Simulation summary

| compound | symmetry | system | theory | result |
|---|---|---|---|---|
| Ca3Lu4O9 | R32 | - | PBEsol | hole eff. mass (directional harmonic avg.) 1.023 m_0; G_H 56.42 GPa; Young's modulus (Voigt–Reuss–Hill average) 148.2 GPa; second-order elastic constant C11 223.9 GPa; second-order elastic constant C12 111.1 GPa |
| caesium lead bromide | Cmcm | biaxial ε_∥ = +1.2%, (010) plane | GLLB-SC | calculated E_g^dir 4.732 eV |
| SrCaCdTeO6 | Cm | - | PBEsol | hole eff. mass (directional harmonic avg.) 1.378 m_0 |
| AgHgSc2Au4Si4 | Imm2 | - | r²SCAN | formation energy from the elements -0.3 eV per atom |